DFT results

Task: estimate the r2SCAN meta-GGA result for NaMg4PAs2 in P4/mmm.
Answer: E_f -0.7 eV per atom

Task: estimate the BEEF-vdW result for Mn2CoMg in F-43m (remark: doubtful).
Answer: magnetic moment per atom 0.3 Bohr magnetons per atom

Q: What does DFT (PBEsol) give for BaSr2Li4 in Immm?
A: The V/N is 37 Å³ per atom.

Q: What does SCAN give for tantalum carbide in Cmcm (keeping the TaB lattice)?
A: The DOS near E_F (about ±0.2 eV) is 0.476 states/eV per atom and the mean Fermi velocity ⟨v_F⟩ is 6.565 10⁵ m/s.

Q: What does DFT (PBEsol) give for Ag3PrBi2 in P-3m1?
A: The magnetic moment per atom is 0.4 Bohr magnetons per atom.

Task: estimate the r2SCAN meta-GGA result for Nb2TiGeC4 in P3m1 (keeping the Nb2TiSiC4 lattice).
Answer: bulk modulus B 212 GPa

Q: What does HSE06 hybrid DFT give for BaSrPb2Zn2N4 in Amm2?
A: The calculated energy band gap is 1.0 eV.

Task: estimate the HSE06 hybrid DFT result for V3Mo3Sb2 in R32.
Answer: calculated energy band gap 0.0 eV